Computed values

| Formula | System | Method | Remark | ¹¹⁵In quadrupolar coupling constant C_Q [MHz] | EFG asymmetry parameter η |
|---|---|---|---|---|---|
| amorphous InGaZnO4 cooled from the melt at 270 K/ps | In atom (bonded to 5 O at 2.04 to 2.25 Å), quenched sample no. 3, free of defects | r2SCAN meta-GGA | such values missed their lab check, which had only other elements; a learned potential made the glass | -214 | 0.45 |